| Formula | Symmetry | Case | Theory | Remark | Electron work function [eV] |
|---|---|---|---|---|---|
| Co1 Ir1 | No. 62 | (001) surface, 10.3 Å film | HISS | doubtful | 4.6 |
| Co3 Ni1 Rh2 | No. 156 | (11-20) surface, 5.1 Å film | r²SCAN | - | 4.5 |
| SrPd2InSn | P4/nmm | (100) surface, 4.7 Å film | TASK | - | 2.8 |
| Al1 Ca1 Si1 Zn2 | No. 44 | (100) surface, 12.0 Å film | GGA-PBEsol | - | 4.0 |
| Ru3 Si2 Zn1 | No. 123 | (101) surface, 11.1 Å film | MS-PBEl | - | 4.3 |
| Pd3As2 | Ibam | (010) surface, 10.2 Å film | r²SCAN | - | 4.7 |
| In1 Sc1 Zr1 | No. 107 | (100) surface, 8.2 Å film | r²SCAN | - | 3.0 |
| ordered CaGa1.5Al0.5 | No. 8 | (010) surface, 6.7 Å film | OFR2 | - | 3.7 |
| Hf1 Zn3 Zr2 | No. 123 | (110) surface, 9.3 Å film | GGA-PBEsol | - | 4.2 |
| Bi5 Se8 | No. 216 | (001) surface, 6.0 Å film | r²SCAN | - | 5.2 |
| Pt1 Rh1 W1 | No. 107 | (100) surface, 5.5 Å film | LDA | - | 4.7 |
| Mo1 Ta1 W2 | - | slab cut parallel to the (010) plane, about 11 Å thick (on the ordered crystal's own axes) | r²SCAN | - | 4.8 |
| Ca1 Ge2 Ir1 Mn1 | No. 119 | (100) surface, 6.0 Å film | r²SCAN | - | 3.8 |
| P1 Ru1 Ti1 | No. 189 | (10-10) surface, 5.4 Å film | HSE | - | 4.0 |
| Ag8 Pd1 | No. 139 | (100) surface, 8.6 Å film | LDA | - | 4.3 |
| Pu (plutonium) | No. 70 | (010) surface, 4.1 Å film | MS-B86bl | - | 3.0 |